Simulation summary

PBEsol gives a silver-for-magnesium substitution in ordered Mg₀.₅Zn₀.₅O (R3̄m) (substituted fraction x = 1/7) a net spin moment of the cell of 0.999 μB and a largest spin moment on one atom of 0.333 μB.

PBEsol predicts that In₅PAs₃Sb(112̄0) (R3m) (8.7 Å thick film) has an ionization energy of 4.89 eV.